Calculated properties

According to HSE06, the (100) surface of barium rhenium oxide (Ba₂ReO₅) in No. 62 (terminated by BaO₂ (out of BaReO₂), with O, Re (out of BaReO₂) and BaO beneath, from the bulk band edges) has an electron affinity of 2.04 eV.
At the r2SCAN with HSE06 band edges level, the point defect Si_{As} in MgZn₂As₂O₈ in No. 14 shows a unpaired electrons (charge +2) of 1, a unpaired electrons (charge +1) of 0.00, a unpaired electrons (charge 0) of 1 and a unpaired electrons (charge -1) of 0.00.